Calculated properties

Cd4Se3S in Pmn21, Fe on Cd's site, site 2a at 0 0.83 0.48, in the growth that favours it most
functional: r2SCAN+rVV10 with HSE06 band edges
formation energy for EF in the middle of the band gap: 0.41 eV

LaSb3Te6 in No. 11, Va_La center, at the chemical potential limit most favorable to the defect
functional: r2SCAN+rVV10 with HSE06 band edges
formation energy for EF in the middle of the band gap: 0.33 eV

C32H28F6N8O4Zn in P-1, F vacancy, site 2i at 0.5 1.0 0.66, in equilibrium with the phases into which the crystal would decompose
functional: r2SCAN+rVV10 with HSE06 band edges
formation energy for EF in the middle of the band gap: 0.69 eV

2H-MoSe2 in P63/mmc, Br on Se's site, in the growth that favours it most
functional: r2SCAN+rVV10 with HSE06 band edges
formation energy for EF in the middle of the band gap: 1.10 eV